We ran r²SCAN on wurtzite BP (carriers: holes, per-atom: 0.1) and found that its r2SCAN-calculated critical temperature for superconductivity at a hole doping level of 0.1 per atom is 0.8 K, its superconducting Tc from an anisotropic r2SCAN calculation at a hole concentration of 0.1 per atom is 0.8 K, its r2SCAN electron-phonon coupling constant λ at a doping of 0.1 holes per atom is 0.34 and its r2SCAN ωln for hole doping of 0.1 per atom is 59.3 meV.